{"compound": "GeSi2", "space_group": "#119", "system": "uniaxial strain ε = -2% along [001]", "method": "GFN1-xTB (tight binding)", "remark": "doubtful: the gap is so narrow that the bands may be inverted", "hole mass (harmonic mean over directions) [m_e]": 0.262}
{"compound": "ScGaB2N4", "space_group": "#111", "system": "uniaxial strain ε = +1.6% along [110]", "method": "PBEsol", "mean transverse strain [%]": -0.341}
{"compound": "Sc2Se2Te", "system": "ultrathin sheet", "method": "PBE", "ionization potential [eV]": 5.66}
{"compound": "In2PSb", "space_group": "#156", "method": "PET-OMAD-S (machine-learned potential)", "volume [Å³ per atom]": 29.7}
{"compound": "WSSe", "space_group": "#187", "method": "rev-vdW-DF2", "density [g/cm³]": 8.481, "mean distance to the nearest neighbour [Å]": 2.482}
{"compound": "RbPbI2Br", "space_group": "#47", "system": "optimized at 1.5 GPa from an initial P21/m cell", "method": "r2SCAN", "volume [Å³ per atom]": 41.6}
{"compound": "TiSiC2", "space_group": "#160", "method": "PBEsol", "remark": "doubtful", "mean electron mass [electron masses]": 0.77}
{"compound": "hafnium titanium silicide HfTiSi2", "space_group": "#31", "system": "biaxially strained by -0.75% in the (001) plane", "method": "PBE", "density of states within about 0.2 eV of the Fermi level [states/eV per atom]": 0.285, "energy relative to the unstrained cell [meV/atom]": 1.925, "mean in-plane stress, positive in tension [GPa]": -2.427}